| compound | symmetry | system | theory | result | lab value |
|---|---|---|---|---|---|
| BaSrCaH4Cl2 | P4/nmm | - | r2SCAN meta-GGA | mean atomic volume 18.8 A^3/atom | - |
| ZnCu7Ni4 | P63, #173 | - | r2SCAN meta-GGA | bulk modulus B0 178 GPa | - |
| NbKSe2 | Cm, #8 | - | HSE06 hybrid DFT | theoretical minimum vertical gap between the valence and conduction bands 1.45 eV; theoretical Eg (with SOC) 1.33 eV | - |
| V2HfO6 | C2/m, #12 | - | r2SCAN+U+rVV10 | bulk modulus B0 61 GPa | - |
| VPaO5 | Pnma, #62 | - | r2SCAN meta-GGA | density 5.10 g/cc; E_hull (compound itself excluded from the hull) -16 meV/atom; cohesive energy (E_coh) 6.78 eV atom⁻¹ | - |
| Bi2Sr4O | P21/c, #14 | - | r2SCAN+rVV10 | net magnetic moment μ 0.00 μB per atom | - |
| Sr2Li2IF5 | P4/nmm, #129 | - | r2SCAN meta-GGA | mean atomic volume 16.5 A^3/atom | - |
| Sn6NiLu2 | Cmmm, #65 | H interstitial (H_i) | r2SCAN meta-GGA | ΔM_tot of the cell on adding one H atom 0.00 Bohr magnetons | - |
| Sn3Ta2Ti4C4 | P63/mmc, #194 | - | r2SCAN meta-GGA | mean atomic volume 14.5 A^3/atom | - |
| KCoO2 | R-3m | (11-26) surface, no spin | r2SCAN+U+rVV10 | surface energy σ 1.57 J/m² | - |
| YLa2O3 | P-3m1, #164 | (0001) surface plane | r2SCAN+rVV10 | surface energy σ 1.30 J/m² | - |
| FeSe2 | P21/c, #14 | - | r2SCAN+rVV10 | density 7.40 g/cc; E_hull (compound itself excluded from the hull) 26 meV/atom; cohesive energy (E_coh) 3.76 eV atom⁻¹ | FeSe2 (Pnnm): density 7.134 g/cm³ (300 K) |